First-principles data

Ta₃SiGe₅ [C2, monoclinic] by GGA-PBEsol → mean nearest-neighbour (NN) distance of silicon for a coordination number of 14 2.914 angstrom, mean nearest-neighbour (NN) distance of germanium for a coordination number of 14 2.921 angstrom